Simulation summary

crystal, case, theory, remark, result
amorphous In2O3, "In atom (bonded to 4 O; to 5 O without the defect; 2.58 Å from the defect) at an O vacancy (charge 0; the missing O was bonded to 4 In; nearest metals In at 1.8 Å, In at 2.0 Å, In at 2.6 Å, In at 3.0 Å and In at 3.7 Å)", LAK on r2SCAN geometries, "such values missed their lab check, which had only other elements; a learned potential made the glass; it may ionize in a larger cell", ¹¹⁵In quadrupolar coupling constant C_Q 284 MHz
amorphous phase of In-Ga-Zn-O with 4:1:1 cation stoichiometry, "In atom (bonded to 6 O; 3.70 Å from the defect) at an O vacancy holding one H (charge -1; as H on metal; the missing O was bonded to 1 In and 2 Ga; nearest metals Zn at 1.7 Å, In at 1.8 Å, In at 2.3 Å, In at 2.4 Å and Ga at 3.5 Å)", HSE06 on r2SCAN geometries, "such values missed their lab check, which had only other elements; a learned potential made the glass; metals trap two of the electrons, and in HSE06 such forms are almost never as stable as charge +1", ¹¹⁵In quadrupolar coupling constant C_Q -171 MHz
amorphous phase of In-Ga-Zn-O with 2:1:1 cation stoichiometry, "In atom (bonded to 5 O at 2.06 to 2.29 Å), pristine, quenched model 5", HSE06 on r2SCAN geometries, "such values missed their lab check, which had only other elements; a learned potential made the glass", ¹¹⁵In quadrupolar coupling constant C_Q -214 MHz
amorphous phase of In-Ga-Zn-O with 4:2:3 cation stoichiometry, "In atom (bonded to 5 O at 2.04 to 2.31 Å), pristine, quenched model 4", LAK on r2SCAN geometries, "such values missed their lab check, which had only other elements; a learned potential made the glass", ¹¹⁵In quadrupolar coupling constant C_Q -231 MHz
amorphous InGaZnO4, "In atom (bonded to 5 O at 2.04 to 2.32 Å), defect-free, quenched sample 1", LAK on r2SCAN geometries, "such values missed their lab check, which had only other elements; a learned potential made the glass", ¹¹⁵In quadrupolar coupling constant C_Q 267 MHz
amorphous phase of In-Ga-Zn-O with 3:1:1 cation stoichiometry, "In atom (bonded to 6 O at 2.10 to 2.61 Å), pristine, quenched model 3", r2SCAN, "such values missed their lab check, which had only other elements; a learned potential made the glass; the sign means little, as η is near 1", ¹¹⁵In quadrupolar coupling constant C_Q 145 MHz; asymmetry parameter η of the electric field gradient tensor 0.98
amorphous phase of In-Ga-Zn-O with 3:1:2 cation stoichiometry, "In atom (bonded to 5 O; 2.96 Å from the defect) at interstitial H (charge +1; as a hydroxyl; nearest metals Zn at 2.3 Å, Zn at 2.3 Å, In at 2.6 Å, In at 2.9 Å and In at 3.0 Å)", r2SCAN, "such values missed their lab check, which had only other elements; a learned potential made the glass", ¹¹⁵In quadrupolar coupling constant C_Q -405 MHz; asymmetry parameter η of the electric field gradient tensor 0.81
amorphous indium gallium oxide with an atomic In:Ga ratio of 1:1, "In atom (bonded to 5 O at 2.02 to 2.30 Å), pristine, quenched model 3", HSE06 on r2SCAN geometries, "such values missed their lab check, which had only other elements; a learned potential made the glass; the sign means little, as η is near 1", ¹¹⁵In quadrupolar coupling constant C_Q -196 MHz
amorphous In-Zn oxide (In:Zn = 1:2), "In atom (bonded to 5 O; to 6 O without the defect; 2.33 Å from the defect) at an O vacancy (charge 0; the missing O was bonded to 3 In and 1 Zn; nearest metals In at 1.2 Å, Zn at 2.1 Å, In at 2.3 Å, In at 3.1 Å and In at 3.2 Å)", HSE06 on r2SCAN geometries, "such values missed their lab check, which had only other elements; a learned potential made the glass; the structure isn't a minimum in HSE06", ¹¹⁵In quadrupolar coupling constant C_Q -246 MHz
amorphous phase of In-Ga-Zn-O with 2:2:1 cation stoichiometry, "In atom (bonded to 6 O at 2.10 to 2.57 Å), pristine, quenched model 8", HSE06 on r2SCAN geometries, "such values missed their lab check, which had only other elements; a learned potential made the glass", ¹¹⁵In quadrupolar coupling constant C_Q -183 MHz
amorphous phase of In-Ga-Zn-O with 5:1:3 cation stoichiometry, "In atom (bonded to 6 O; 3.95 Å from the defect) at an O vacancy holding two H (charge 0; as two H on metals; the missing O was bonded to 3 In and 1 Ga; nearest metals Ga at 1.9 Å, In at 2.3 Å, In at 2.3 Å, In at 2.4 Å and In at 3.5 Å)", LAK on r2SCAN geometries, "such values missed their lab check, which had only other elements; a learned potential made the glass; the sign means little, as η is near 1", ¹¹⁵In quadrupolar coupling constant C_Q -131 MHz
amorphous phase of In-Ga-Zn-O with 5:1:6 cation stoichiometry, "In atom (bonded to 6 O; 3.99 Å from the defect) at an O vacancy (charge +2; the missing O was bonded to 3 In and 1 Zn; nearest metals In at 2.4 Å, In at 2.5 Å, Zn at 2.7 Å, In at 2.9 Å and Zn at 3.1 Å)", HSE06 on r2SCAN geometries, "such values missed their lab check, which had only other elements; a learned potential made the glass; the sign means little, as η is near 1", ¹¹⁵In quadrupolar coupling constant C_Q -168 MHz
amorphous indium zinc oxide with an atomic In:Zn ratio of 1:1, "In atom (bonded to 5 O at 2.08 to 2.27 Å), pristine, quenched model 3", r2SCAN, "such values missed their lab check, which had only other elements; a learned potential made the glass", ¹¹⁵In quadrupolar coupling constant C_Q -130 MHz; asymmetry parameter η of the electric field gradient tensor 0.36
amorphous phase of In-Ga-Zn-O with 1:4:1 cation stoichiometry, "In atom (bonded to 5 O; 3.18 Å from the defect) at interstitial H (charge +1; as a hydroxyl; nearest metals In at 2.5 Å, In at 2.7 Å, Ga at 3.0 Å, In at 3.2 Å and In at 3.3 Å)", LAK on r2SCAN geometries, "such values missed their lab check, which had only other elements; a learned potential made the glass", ¹¹⁵In quadrupolar coupling constant C_Q -188 MHz
amorphous In-Ga oxide (In:Ga = 3:1), "In atom (bonded to 6 O; 3.95 Å from the defect) at an O vacancy (charge +2; the missing O was bonded to 2 In and 1 Ga; nearest metals In at 2.1 Å, Ga at 2.4 Å, In at 2.8 Å, In at 3.1 Å and In at 3.5 Å)", LAK on r2SCAN geometries, "such values missed their lab check, which had only other elements; a learned potential made the glass; includes a lasting rearrangement of the glass; the sign means little, as η is near 1", ¹¹⁵In quadrupolar coupling constant C_Q -155 MHz
amorphous In-Ga-Zn oxide (In:Ga:Zn = 1:1:2), "In atom (bonded to 4 O at 2.04 to 2.13 Å), defect-free, quenched sample 1", r2SCAN, "such values missed their lab check, which had only other elements; a learned potential made the glass", ¹¹⁵In quadrupolar coupling constant C_Q -268 MHz; asymmetry parameter η of the electric field gradient tensor 0.84